Task: estimate the r²SCAN with semicore states result for an O atom (bonded to 2 Ga and 1 Zn at 1.84 to 2.06 Å) in low-density amorphous InGaZnO$_4$ (5.24 g/cm³) (melt-quench model no. 8, without defects) (remark: such values missed their lab check; a learned potential made the glass).
Answer: ¹⁷O quadrupolar coupling constant C_Q 5.79 MHz